{"formula": "gas-phase dissociation AlMe(NMe3) → Al(NMe3) + CH3", "xc": "B2GP-PLYP-D3(BJ)//ωB97X-D3(BJ)", "remark": "not checked against measurements", "ΔE_diss(0 K) [eV]": 2.88}
{"formula": "the intrinsic stacking fault on (111) in a random zinc-blende GaAs0.25Sb0.75 alloy", "case": "without segregation", "xc": "DFT-r2SCAN", "dilation normal to the fault plane [angstrom]": 0.034}
{"formula": "monoclinic HfO2", "sg": "No. 14", "case": "Au_Hf, charge +2, spin 1/2, about C1 symmetry, nucleus: Hf with 7 O at 2.01 to 2.29 Å, 2.19 Å from the atom with the most spin, mean of 2 alike", "xc": "DD-PBE0 on HSE06 geometries", "Voronoi spin population of the atom [electrons]": -0.010}
{"formula": "Al3Ti", "sg": "I4/mmm", "case": "free-standing 1.07 nm thick (001) film, D022 structure, 5 atomic layers, both faces Al-terminated", "xc": "RPBE on rescaled r2SCAN geometries", "remark": "not checked against measurements", "energy per atom relative to the bulk crystal at 0 K (excess atoms referenced to Al metal) [eV atom⁻¹]": 0.218, "E_excess/A_nominal at 0 K (surplus atoms vs. metallic Al) [J/m2]": 1.17}
{"formula": "ZnGaInO4", "sg": "No. 10", "case": "Va_In–Si_Ga center, Ga and Zn ordered in rows, charge -2, C1 symmetry, local vibrational mode: the 3rd highest of 4", "xc": "DFT-r2SCAN", "remark": "its lab check passed, but had no case like this", "change in harmonic wavenumber when the defect's silicon-28 atom is replaced by silicon-30 [1/cm]": -10.1, "harmonic isotopic shift on replacing ¹⁶O with ¹⁸O at a site 1.66 Å from the defect's Si [1/cm]": -15.9}
{"formula": "NH3 adsorbed on the nitrogen-terminated (10-11) face of epsilon-phase TaN", "xc": "rev-vdW-DF2", "remark": "this method missed its lab check", "E_ad (negative = bound) [eV]": -1.69}
{"formula": "Al13Os4", "sg": "No. 12", "case": "r²SCAN geometry, b < c < a setting", "xc": "DFT-HSE06", "average carrier speed at the Fermi level [×10⁵ m/s]": 5.70}
{"formula": "gaseous MnBr(CO)5", "xc": "PBE0-D3(BJ)", "total dipole moment [D]": 3.02, "energy of the highest occupied molecular orbital [eV]": -7.32, "computed HOMO-LUMO separation [eV]": 5.09, "zero-point vibrational correction [kJ/mol]": 117.7, "standard entropy S° at 298 K [J/(mol K)]": 471, "harmonic frequency of the strongest IR band [1/cm]": 2156}
{"formula": "Ba", "sg": "No. 229", "case": "DFT-r2SCAN optimised crystal structure", "xc": "PBEsol + Boltzmann transport with a constant mean free path", "remark": "not checked against measurements; the structure isn't fully relaxed", "Δρ_⊥/ρ_0 (orbital, averaged over three axes, Bλ = 100 T·nm) [%]": 0.70, "Δρ_⊥/ρ_0 (orbital, averaged over three axes, Bλ = 1000 T·nm) [%]": 38, "ordinary (orbital) longitudinal magnetoresistance averaged over three axes at a field–mean-free-path product of 100 T nm [%]": 0.52, "ordinary (orbital) longitudinal magnetoresistance averaged over three axes at a field–mean-free-path product of 1000 T nm [%]": 19}
{"formula": "bare GaAs(110)", "case": "band of the Hf-Cl stretch of Cl bonded to Hf (the lower in wavenumber of 2 such; 2 modes per cell) at the reacting site after the step HfCl4 → HfCl3* + Cl*, cell area 1.4 nm²", "xc": "rev-vdW-DF2", "remark": "not checked against measurements; the product may have lower forms", "infrared intensity per cell for polarization perpendicular to the surface [km/mol]": 0.4}
{"formula": "gaseous WO(OMe)", "case": "name: methoxooxotungsten", "xc": "ωB97X-D3(BJ)", "W partial atomic charge (Hirshfeld) [e]": 0.53, "Hirshfeld atomic charge of the terminal O on the W centre [e]": -0.39, "net Hirshfeld charge on the methoxide ligand [e]": -0.14, "integrated spin density on the W atom (Hirshfeld partitioning)": 2.95, "Hirshfeld N_α − N_β for the terminal O on the central W": 0.00, "Hirshfeld spin population on the methoxy ligand": 0.05}
{"formula": "lone sodium (Na) atom on free-standing monolayer h-BN with an isolated B vacancy, lattice stretched 2% in both in-plane directions", "xc": "rev-vdW-DF2 on r2SCAN+rVV10 geometries", "remark": "the same calculation in r2SCAN+rVV10 missed its lab check", "depth of the deepest binding site below the free-atom energy (positive if bound) [eV]": 4.11, "E_TS − E_free atom for penetration through the sheet [eV]": -1.27, "relative energy of the deepest site (zero: adatom on pristine sheet) [eV]": -3.96, "E_TS for penetration vs. adatom on the pristine sheet [eV]": -1.12}
{"formula": "antipolar orthorhombic (Pbca) HfO2 with Al on 12.5% of the cation sites and compensating vacancies on 3.12% of the O sites, with the dopants filling adjacent cation planes in turn, normal to the polar phase's c axis", "case": "Hf28Al4O62 periodic cell, no epitaxial constraint, relaxed lattice", "xc": "HSE06 on r2SCAN+rVV10 geometries", "remark": "not checked against measurements", "ΔE relative to the polar Pca2_1 phase [meV per formula unit]": 26.2}
{"formula": "ZrN", "sg": "No. 225", "case": "free-standing (100) slab, 0.92 nm thick,, d = 4 ML, current parallel to [011], T = 300 K", "xc": "PBEsol on rescaled r2SCAN geometries", "remark": "not checked against measurements", "ballistic Landauer conductance per unit width at μ − E_F = -0.2 eV [G₀/nm]": 11.3, "ballistic Landauer conductance per unit width at μ − E_F = -0.1 eV [G₀/nm]": 12.3, "ballistic Landauer conductance per unit width at μ − E_F = +0.1 eV [G₀/nm]": 13.4, "ballistic Landauer conductance per unit width at μ − E_F = +0.2 eV [G₀/nm]": 14.0}
{"formula": "Si-Si oxidation in the SiH(OH)2-SiH3 silicon cluster model by H2O2(aq)", "case": "alternative path (not the lowest found) via multi-step oxidation, 3 extra explicit waters, 1 M etchant", "xc": "ωB97M-V/SMD//B3LYP-D4", "remark": "this method missed its lab check", "Gibbs free energy barrier at 25 °C (largest rise from the reactants or any preceding minimum) [kJ/mol]": 98.7}
{"formula": "the gas-phase dissociative ionization e⁻ + P(CF3)2 → P(CF3)⁺ (rearranged) + CF3 + 2 e⁻", "xc": "r2SCAN-D4//ωB97X-D3(BJ)", "remark": "not checked against measurements", "reaction threshold energy from thermochemistry at 0 K [eV]": 10.75}